[PBE] ordered AlP0.5As0.5 (R3m, no. 160): polycrystalline transverse sound velocity = 3.803 km/s, θ_D^el = 447.9 K
[CHGNet 0.3.0 (machine-learned potential)] R8 silicon (R-3, no. 148): polycrystalline transverse sound velocity = 2.153 km/s, θ_D^el = 272.0 K; vs measured: Si (Fd-3m): transverse speed of sound = 5.34 km/s; Si (phase not stated): Debye temperature = 645 K (low temperature limit)
[PET-OMAD-S (machine-learned potential)] CuAu-I ordered InGaAs2 (P-4m2): polycrystalline transverse sound velocity = 2.298 km/s, θ_D^el = 259.4 K
[rev-vdW-DF2] SnGe (F-43m): polycrystalline transverse sound velocity = 2.256 km/s, θ_D^el = 239.0 K
[PBE] GaBPSb (R3m): polycrystalline transverse sound velocity = 3.542 km/s, θ_D^el = 431.2 K